tetragonal K2CrH5 (P4/mmm) by PBEsol (remark: not the ground state; doubtful) -> direction-averaged hole mass m_h (harmonic mean) 6.421 m_0
rhombohedral ordered Ga0.4Al0.6N (R3m) by HLE17 -> direction-averaged hole mass m_h (harmonic mean) 0.639 m_0
monoclinic ordered In0.4Sc0.6N (C2/m) by PBEsol (remark: doubtful) -> direction-averaged hole mass m_h (harmonic mean) 0.496 m_0
stannite Cu2ZnSiS4 (I-42m) by AK13 -> direction-averaged hole mass m_h (harmonic mean) 0.858 m_0
trigonal Mg2Ga2S2Se3 (P-3m1) by r2SCAN+D3(BJ)-ATM -> direction-averaged hole mass m_h (harmonic mean) 0.571 m_0
monoclinic ordered Cs0.4Li0.6I (C2/m) by r2SCAN -> direction-averaged hole mass m_h (harmonic mean) 1.028 m_0, G_H 6.33 GPa, Young's modulus (Voigt–Reuss–Hill average) 16.16 GPa, Poisson's ratio (Voigt–Reuss–Hill average) 0.278, polycrystalline longitudinal elastic wave velocity v_l 2.304 km/s
tetragonal AgGa4AlTe8 (P-42m) by PBEsol (remark: doubtful: the gap is so narrow that the bands may be inverted) -> direction-averaged hole mass m_h (harmonic mean) 0.595 m_0
InAl2NP2 (I-4m2) by mBJ (remark: doubtful) -> direction-averaged hole mass m_h (harmonic mean) 0.352 m_0
tetragonal CaTl2SiSe4 (I-42m) by GLLB-SC -> direction-averaged hole mass m_h (harmonic mean) 0.734 m_0
Ta2S5 (C2/c) by PBEsol -> direction-averaged hole mass m_h (harmonic mean) 0.237 m_0, G_H 32.95 GPa, Young's modulus (Voigt–Reuss–Hill average) 79.86 GPa, Poisson's ratio (Voigt–Reuss–Hill average) 0.212, polycrystalline longitudinal elastic wave velocity v_l 3.859 km/s
monoclinic Zn3In3AsP2Te3 (Cm) by HISS -> direction-averaged hole mass m_h (harmonic mean) 0.205 m_0, G_H 31.23 GPa, Young's modulus (Voigt–Reuss–Hill average) 80.07 GPa, maximum phonon frequency at Γ (simulation cell) 343.4 cm^-1, E_mix (ref. ZnInAsTe and ZnInPTe, both R3m) 0.041 meV atom⁻¹, Poisson's ratio (Voigt–Reuss–Hill average) 0.282
tetragonal Ca4PbTeSe4 (I4/m) by PBEsol -> direction-averaged hole mass m_h (harmonic mean) 0.185 m_0, G_H 30.08 GPa, Young's modulus (Voigt–Reuss–Hill average) 75.11 GPa, single-crystal elastic constant C11 105.7 GPa, single-crystal elastic constant C12 28.28 GPa
monoclinic Li5VO5 (C2/m) by rev-vdW-DF2 (remark: doubtful) -> direction-averaged hole mass m_h (harmonic mean) 1.509 m_0
LiAg3HfSe4 (P-43m) by r2SCAN+SOC -> direction-averaged hole mass m_h (harmonic mean) 0.623 m_0
monoclinic GaAl2SbP2 (Cm) by HSE06 (remark: doubtful) -> direction-averaged hole mass m_h (harmonic mean) 0.391 m_0
monoclinic InGa2P2Sb (Cm) by r2SCAN -> direction-averaged hole mass m_h (harmonic mean) 0.141 m_0
monoclinic Sc2CuAgSe4 (Cm) by PBEsol -> direction-averaged hole mass m_h (harmonic mean) 0.314 m_0, G_H 25.91 GPa, Young's modulus (Voigt–Reuss–Hill average) 67.55 GPa, maximum phonon frequency at Γ (simulation cell) 269.0 cm^-1, E_mix (ref. ScCuSe2 and ScAgSe2, both C2/m) 22.64 meV atom⁻¹, Poisson's ratio (Voigt–Reuss–Hill average) 0.303
monoclinic GaAl3AsP2Sb (Cm) by r2SCAN+D3(BJ) -> direction-averaged hole mass m_h (harmonic mean) 0.257 m_0, E_mix (ref. GaAl3P3Sb and GaAl3As3Sb, both R3m) 2.593 meV atom⁻¹
Cs2SnI3Br (I4mm) by GAM -> direction-averaged hole mass m_h (harmonic mean) 0.156 m_0
monoclinic Mg2CdHgZnSe5 (Cm) by PBEsol -> direction-averaged hole mass m_h (harmonic mean) 0.261 m_0, G_H 16.65 GPa, Young's modulus (Voigt–Reuss–Hill average) 45.11 GPa, Poisson's ratio (Voigt–Reuss–Hill average) 0.355, polycrystalline longitudinal elastic wave velocity v_l 3.768 km/s
trigonal TiN2O6F2 (P-3) by MS1 (remark: doubtful) -> direction-averaged hole mass m_h (harmonic mean) 2.265 m_0
trigonal Sn2GeS5Se (P3m1) by r2SCAN -> direction-averaged hole mass m_h (harmonic mean) 0.502 m_0
rhombohedral Cs2K2ZnBi2 (R-3m) by PBEsol -> direction-averaged hole mass m_h (harmonic mean) 1.204 m_0, G_H 5.53 GPa, Young's modulus (Voigt–Reuss–Hill average) 14.13 GPa, single-crystal elastic constant C11 19.32 GPa, single-crystal elastic constant C12 7.09 GPa
orthorhombic YSc2GaN4 (Pmmm) by r2SCAN -> direction-averaged hole mass m_h (harmonic mean) 0.410 m_0